Computed values

calcium indium vanadium oxide Ca₂InVO₆ (P4/mmm) by PBEsol → N(E) within ~0.2 eV of E_F 0.073 states/eV per atom
KNaCoF5 (C2/m) by PBE+U → highest spin moment of any atom 3.240 μB